1. AlN (101̄0) surface, bare before adsorption, with 2.2 × 10¹⁴ H atoms/cm² adsorbed, cell area 0.93 nm²: r2SCAN+rVV10 mean Bader charge (added H bonded to 1 N) 0.35 e, mean H-N bond length (added H bonded to 1 N) 1.022 Å